When a surface Hf atom (bonded to 6 O; 0.9 Å below the adsorbate-free surface's top heavy atom) beside intact adsorbed BCl3 on HfO2(001) (monoclinic, clean surface) (coverage = 0.95/nm2) is calculated with PBEsol ΔSCF on r2SCAN+rVV10 geometries (remark: its lab check passed, but had no case like this; the surface is metastable, as it has a lower form; at best metastable, as a reacted form is lower; a bond of the surface opens; less sure for a transition metal in a compound), the core-level Hf 4f7/2 binding-energy shift (relative to the substrate's own line) is -0.01 eV.